Computed values

| compound | space group | functional | volume per atom [A^3/atom] |
|---|---|---|---|
| Re2S3Se | P3m1 | LDA | 17 |
| L12 Pd3Pt | Pm-3m | rev-vdW-DF2 | 15 |